First-principles data

r2SCAN+rVV10 gives yttrium and gallium co-doped monoclinic Hf<sub>0.5</sub>Zr<sub>0.5</sub>O<sub>2</sub> (P21/c) on 6.25% and 6.25% of cation sites respectively, with 3.12% of O sites vacant for charge compensation (zero stress, one Hf<sub>14</sub>Zr<sub>14</sub>Y<sub>2</sub>Ga<sub>2</sub>O<sub>62</sub> special quasirandom structure (SQS)) an effective coordination number of Y of 6.7, a mean bond length of Y of 2.271 Å, an effective coordination number of Hf of 6.5, a mean bond length of Hf of 2.115 Å, an effective coordination number of Zr of 6.6 and a mean bond length of Zr of 2.138 Å.